Simulation summary

DFT-PBEsol run on manganese diantimonide [No. 205], (111) slab, film 7.5 angstroms in thickness finished: vacuum work function = 4.59 eV
DFT (r2SCAN) run on Hf₆VAs₂ [No. 189], (101̄0) slab, film 6.4 angstroms in thickness finished: vacuum work function = 3.76 eV
hybrid DFT (HSE06) run on Pt₂PdNi₃ [No. 156], (112̄0) slab, film 8.0 angstroms in thickness (remark: doubtful) finished: vacuum work function = 4.48 eV
DFT (LDA) run on CuNiO₂ [No. 12], (100) slab, film 4.8 angstroms in thickness (remark: doubtful) finished: vacuum work function = 5.43 eV